We ran Stillinger-Weber (force field) on Zn6STe5 (P3m1) and found that its cell volume per atom is 26.8 A^3/atom.